First-principles data

## fluorinated rutile GeO₂(110) surface (5.6 terminal and 5.6 bridging F per nm²) after adsorption of 3.7 HF per nm², 1.07 nm² surface cell
r²SCAN+rVV10 results
remark: a rebuilt layer, which a real surface needn't reach; from a provisional projection; sensitive to the slab's thickness
mean ICOHP of the intact back bonds to Ge before the modification (surface O bonded to 1 H of the added atoms): -5.55 eV
mean ICOHP of the intact back bonds to Ge after the modification (surface O bonded to 1 H of the added atoms): -5.51 eV

## a shorted capacitor of wurtzite Al0.67Sc0.33N (0001) between Mo(110) electrodes, 8 cation planes thick, ordered alloy with zigzag chains of the rarer cation, bcc Mo strained to fit the film, single domain, with 1/3 F added for each outermost cation at its top interface, polarized away from the top interface
RPBE on r²SCAN+rVV10 geometries results
remark: not checked against measurements; an interface reacted
shift of the top interface's electron barrier from the stoichiometric interface's: 0.03 eV

## reaction MoO2(acac)2* → MoO2(acac)* + acac* on Mo(110) precovered with 5.7 CH3 per nm², 1.75 nm² cell, acac: acetylacetonate
harmonic transition-state theory on RPBE//rev-vdW-DF2 results
remark: only an estimate, as no saddle converged; may be too fast, as any rise to the separated fragments isn't counted
log10 of the forward rate constant in s⁻¹ (200 °C): -4.4
log10 of the forward rate constant in s⁻¹ (300 °C): -1.2
log10 of the forward rate constant in s⁻¹ (400 °C): 1.0
log10 of the reaction probability per collision from the gas (300 °C, if the layer doesn't block it): -22.2

## ZnSe, Se-site As (As(Se)), ground-state configuration in each charge state
DD-r²SCAN results
remark: the spin is unsure; not checked against measurements
transition level above valence band (+1/0): 0.23 eV
pressure coefficient of the transition level's height above the valence band (+1/0): -103 meV/GPa
pressure coefficient of the transition level's depth below the conduction band (+1/0): 173 meV/GPa

## an O vacancy in amorphous In-Ga-Sn oxide (In:Ga:Sn = 1:1:1), Fermi level at the conduction band minimum, against ½O2
HSE results
remark: a learned potential made the glass; not checked against measurements; some of its traps are shallow in r2SCAN, and may ionise in a larger cell
standard deviation over sites of the formation energy (charge 0): 0.59 eV

## cubic SrTiO3 (Pm-3m) with Y on 3.7% of the Sr sites (6.2×10²⁰ cm⁻³), periodic array of neutral dopants, at the undoped r2SCAN lattice, no spin-orbit coupling
LAK on r²SCAN geometries results
remark: not checked against measurements; forms that distort the whole host were lower
dopant scattering potential for electrons (rms matrix element times cell volume, between states 0.54 Å⁻¹ apart and 0.04 eV from the band edge): 2 eV Å³

## clean rutile SnO₂ (110) surface, ordered monolayer of the carboxylic acid C7HF5O2 (R-COOH → RCOO* + H*, R = pentafluorophenyl, H* on a surface anion), 2.33 molecules/nm², 1 per cell
rev-vdW-DF2 results
remark: this kind of calculation missed its lab check; sensitive to the slab's thickness
monolayer thickness (from the uncoated surface's top atom to the molecules', not counting H): 6.8 Å

## Ga dangling bond back-bonded to three As atoms near the HfO₂/GaAs(110) interface, 1.0 Å into the GaAs from interface 2, the lower (110) face of GaAs against HfO2, total charge 0, reaction: Ga• + H2 → Ga-H + H
r²SCAN results
remark: one path at one site in one model; not checked against measurements
reaction energy from separated reactants to separated products: 1.57 eV